First-principles data

## Zn3NF3 [Pm-3m]
PET-MAD-S 1.6 (machine-learned potential) results
formation enthalpy: -1.65 eV atom⁻¹

## Heusler VRu2Si, at 5 GPa
r2SCAN results
remark: not the ground state
magnetic moment: 0.25 μB/atom

## Sn3NiN (tin nickel nitride) [Cmcm]
PBEsol results
formation enthalpy: 0.16 eV atom⁻¹

## Li3BiSe3S [Cm]
rev-vdW-DF2 results
mean atomic volume: 25.2 Å³ per atom

## MgHfN2 [I41/amd], +2.4% uniaxial strain along [100]
PBEsol on HSE06 bands with spin–orbit coupling results
direction-averaged μ_e at 300 K: 361.5 cm²/Vs
electron mobility μ_e in the loading direction at T = 300 K: 429.5 cm²/Vs
average μ_e perpendicular to the stress direction at T = 300 K: 327.5 cm²/Vs

## intermetallic Ti2WNi [P4/mmm]
rVV10 results
electronic density of states near the Fermi level (within about 0.2 eV): 0.955 states/eV per atom
⟨v_F⟩: 3.257 10⁵ m/s

## MgZn2AsClI2 [Pm]
LDA results
formation enthalpy: -0.87 eV atom⁻¹

## intermetallic NbRuZn2 [P4/mmm]
HISS+SOC results
calculated bandgap: 0.00 eV

## K2GaH5 [P4/mmm]
PET-MAD-S 1.6+D3(BJ) (machine-learned potential) results
bulk modulus: 19 GPa

## ordered Cs0.5Rb1.5PtH2 [Amm2]
PET-MAD-S 1.6 (machine-learned potential) results
mean atomic volume: 23.6 Å³ per atom

## ordered Sc0.25Al0.75N [Pm], +3% biaxial strain in the (100) plane, other dimensions held
HSE06 results
calculated direct gap E_g,dir: 4.405 eV

## Cs2LiInF6 [P-3m1]
r2SCAN results
mean atomic volume: 18.4 Å³ per atom